According to HSEsol, neutral H_i in Ti6CoGa2 [P-62m] (27-atom supercell) has a DOS near E_F (about ±0.4 eV) of 0.750 states/eV per atom. At the optB88-vdW level, Zr_Ti in TiV5 [C2/m] (1/4 substitution) shows a DOS near E_F (about ±0.4 eV) of 1.588 states/eV per atom. At the TM level, PtPd6Au [P4/mmm] shows a DOS near E_F (about ±0.4 eV) of 1.563 states/eV per atom. At the r²SCAN+SOC level, a neutral N interstitial in Hf5ZrN6 [R32] (48-atom cell) shows a DOS near E_F (about ±0.4 eV) of 0.227 states/eV per atom. At the r²SCAN level, YIn3Ir4O14 [R-3m] shows a DOS near E_F (about ±0.4 eV) of 0.379 states/eV per atom, an electron spin polarization in an energy window around E_F of -28.16 % and a maximum spin magnetic moment on a single atom of 0.736 μ_B. According to GGA-PBEsol, CaMgAu5 [I-4m2] has a DOS near E_F (about ±0.4 eV) of 0.351 states/eV per atom. According to MS1, Ni2CuAl4 [C2/m] has a DOS near E_F (about ±0.4 eV) of 0.305 states/eV per atom. According to HISS, TiTa2Mo5 [I4/mmm] has a DOS near E_F (about ±0.4 eV) of 0.731 states/eV per atom. At the r²SCAN level, Mg2Au9Ag [P4/mmm] shows a DOS near E_F (about ±0.4 eV) of 0.276 states/eV per atom. At the r²SCAN+rVV10+SOC level, WAlO4 [Cmmm] shows a DOS near E_F (about ±0.4 eV) of 0.172 states/eV per atom. In experiments on FeSn2 (I4/mcm), the ordered moment is 1.6 μB (tetragonal, for Fe, neutron diffraction). At the TASK level, FeSn2 [I4/mcm] (remark: not the ground state) shows a DOS near E_F (about ±0.4 eV) of 0.546 states/eV per atom, an electron spin polarization in an energy window around E_F of -35.26 % and a maximum spin magnetic moment on a single atom of 2.849 μ_B. At the r²SCAN level, neutral Al_Mo (next to 9 Al and 3 Pt) in Mo2PtAl9 [R3] (48-atom supercell) (remark: doubtful: the average over energy may be far from the value at the Fermi level itself, and can even change the other way) shows a DOS near E_F (about ±0.4 eV) of 0.311 states/eV per atom. According to r²SCAN, TiNb3Mo4 [Pmmm] has a DOS near E_F (about ±0.4 eV) of 0.942 states/eV per atom. According to HSE, neutral Al_W in Ti2WAl [P4/mmm] (32-atom supercell) has a DOS near E_F (about ±0.4 eV) of 0.420 states/eV per atom. According to DFT-LDA, Zr3Co4Ge4 [C2/m] has a DOS near E_F (about ±0.4 eV) of 0.770 states/eV per atom. At the HSE level, In_Zn in Mn2RuZnN [P4/mmm] (1/8 substitution) shows a DOS near E_F (about ±0.4 eV) of 0.315 states/eV per atom, an electron spin polarization in an energy window around E_F of -17.19 %, a total spin magnetic moment of the cell of 4.37 μ_B and a maximum spin magnetic moment on a single atom of 3.706 μ_B. According to r²SCAN, Hf4Ta2NbC7 [C2/m] has a DOS near E_F (about ±0.4 eV) of 0.241 states/eV per atom and an energy relative to the composition-weighted average of Hf4Nb3C7 and Hf4Ta3C7 in their C2/m forms of -1.151 meV atom⁻¹. At the vdW-DF2 level, neutral Cu_Ru in RuNi6Cu [P4/mmm] (32-atom supercell) shows a DOS near E_F (about ±0.4 eV) of 1.493 states/eV per atom, an electron spin polarization in an energy window around E_F of -13.39 % and a maximum spin magnetic moment on a single atom of 0.391 μ_B. According to r²SCAN+D3(BJ), Y4Bi2AsTe [P2/m] has a DOS near E_F (about ±0.4 eV) of 0.300 states/eV per atom. According to GGA-PBEsol, W_Hf in HfTa5C6 [P-3m1] (1/4 substitution) has a DOS near E_F (about ±0.4 eV) of 0.298 states/eV per atom. According to GGA-PBEsol, neutral V_Ga (site 2 of 5) in Ga5N4P [R3m] (30-atom supercell) has a DOS near E_F (about ±0.4 eV) of 0.266 states/eV per atom. At the r²SCAN level, neutral C_Si (site 1 of 7) in Ge3Si7C2 [P3m1] (48-atom supercell) shows a DOS near E_F (about ±0.4 eV) of 0.084 states/eV per atom. At the r²SCAN level, O_N (site 3 of 5) in Nb5V3C3N5 [P3m1] (5% O doping) shows a DOS near E_F (about ±0.4 eV) of 0.468 states/eV per atom. According to HSE, neutral He_i in HfTi2N4 [Cmcm] (42-atom supercell) has a DOS near E_F (about ±0.4 eV) of 0.029 states/eV per atom. At the GAM level, neutral Cu_As in CsCuAs [C2/m] (36-atom supercell) shows a DOS near E_F (about ±0.4 eV) of 0.601 states/eV per atom. At the r²SCAN level, BaRhIrSn2 [F222] shows a DOS near E_F (about ±0.4 eV) of 0.435 states/eV per atom. According to r²SCAN, Zn substituting for Sn in Ca5Sn2Sb [Fmmm] (1 in 8) has a DOS near E_F (about ±0.4 eV) of 0.391 states/eV per atom. At the r²SCAN level, YMoO4 [I41/amd] shows a DOS near E_F (about ±0.4 eV) of 0.326 states/eV per atom, an electron spin polarization in an energy window around E_F of 94.65 % and a maximum spin magnetic moment on a single atom of 0.508 μ_B. At the optB88-vdW level, Au2Sn3 [R-3c] shows a DOS near E_F (about ±0.4 eV) of 0.447 states/eV per atom. According to MVS, neutral V_W (site 1 of 4) in Ta2W9Mo [I4/mmm] (24-atom supercell) has a DOS near E_F (about ±0.4 eV) of 0.474 states/eV per atom. At the r²SCAN level, W2IrRh [I4/mmm] shows a DOS near E_F (about ±0.4 eV) of 0.455 states/eV per atom. According to GGA-PBEsol, Pd8AgZn2 [C2/m] has a DOS near E_F (about ±0.4 eV) of 0.818 states/eV per atom, a VRH shear modulus G of 55.14 GPa, a Young's modulus E in the Hill approximation of 150.1 GPa, a ν_VRH of 0.361, a longitudinal sound speed in the polycrystalline material of 4.717 km/s and a transverse sound velocity v_t of the polycrystalline aggregate of 2.202 km/s.